Simulation summary

ordered GaP0.5Sb0.5 (R3m, rhombohedral), -3.6% biaxial strain in the (11-20) plane, other dimensions held / PET-MAD-S 1.6 (machine-learned potential) / strain energy per atom 33.36 meV atom⁻¹ / mean in-plane stress σ_∥ (positive = tensile) -6.543 GPa
PtZn2 (Fm-3m) / PBE / electronic density of states near the Fermi level (within about 0.2 eV) 0.290 states/eV per atom / avg. Fermi velocity v_F 10.41 10⁵ m/s / G_Hill 12.54 GPa / E_VRH 36.16 GPa / C11 117.7 GPa / C12 97.73 GPa
ordered Sc0.5Ga0.5BN2 (P-42m, tetragonal) / PBEsol (remark: without LO-TO splitting) / ω_max(Γ) 871 1/cm
Ge2Bi2SeTe4 (Cm, monoclinic), +1% biaxial strain in the (001) plane / PBEsol / longest Se–neighbour distance in the first coordination sphere 3.056 Å / relative change in the (001) interplanar spacing -0.378 %
SnSi3CGe3 (Cm, monoclinic), -1% uniaxial strain along [100] / PET-OMAD-S+D3(BJ) (machine-learned potential) / strain energy per atom 0.862 meV atom⁻¹ / σ_uniaxial (tensile > 0) -1.430 GPa
VScMg2 (Pmmm, orthorhombic), spins alternating (010) planes / PBE / electronic density of states near the Fermi level (within about 0.4 eV) 0.889 states/eV per atom / highest spin magnetic moment among all atomic sites 2.505 μB / relative energy vs. FM start -93.11 meV per V atom
GaTlSSe (P-6m2, hexagonal) / PBE+D3(BJ) / mass density 6.162 g cm⁻³ / average nearest-neighbor distance 2.550 Å / length of lattice vector a 3.855 Å / cell parameter along the c axis 16.13 Å / mean distance d_avg of the 4 nearest atoms from the Tl site 2.716 Å
low cristobalite (silica) / PBEsol / length of lattice vector a 5.045 Å / cell parameter along the c axis 7.035 Å / mass density 2.229 g cm⁻³ / average nearest-neighbor distance 1.620 Å / min. NN distance for Si 1.620 Å; vs measured: a = 4.978, c = 6.948 Å (α-cristobalite), density 2.3 g/cm³ (cristobalite, listed as specific gravity)